Simulation summary

r²SCAN predicts that NbN (space group Fm-3m) (in tension along [110], other stresses relaxed) (remark: in r2SCAN the structure is unstable, or nearly so, even before it's strained) has a shortest Nb–N bond length at peak stress among bonds present in the unstrained crystal of 2.19 Å and a d_max(Nb–N) at peak stress over pairs that are neighbors at zero strain of 2.24 Å.
ωB97X-D3(BJ) predicts that gaseous Nb(NMe2)3 (name: tris(dimethylamido)niobium) has a min. Nb-N distance (centre to ligand) of 1.982 Å, a center-to-ligand d_max(Nb–N) of 1.996 Å, a minimum bond angle θ(N–Nb–N) of 110 degrees and a widest angle at niobium between two Nb–N bonds of 124 degrees.
ωB97X-D3(BJ) gives gaseous Nb(NtBu)(NEt2)2⁺ (singlet, rearranged, cation of: (tert-butylimido)bis(diethylamido)niobium) a shortest Nb–N distance of 1.730 Å.
ωB97X-D3(BJ) predicts that gaseous Nb(NtBu)(NEt2)3⁺ (doublet, cation of: (tert-butylimido)tris(diethylamido)niobium (TBTDEN)) has a min. Nb-N distance (centre to ligand) of 1.746 Å, a center-to-ligand d_max(Nb–N) of 2.155 Å, a minimum bond angle θ(N–Nb–N) of 97 degrees and a widest angle at niobium between two Nb–N bonds of 121 degrees.
ωB97X-D3(BJ) predicts that gaseous Nb(NH2)5 (name: pentaamidoniobium) has a min. Nb-N distance (centre to ligand) of 1.972 Å, a center-to-ligand d_max(Nb–N) of 2.021 Å, a minimum bond angle θ(N–Nb–N) of 83 degrees and a widest angle at niobium between two Nb–N bonds of 160 degrees.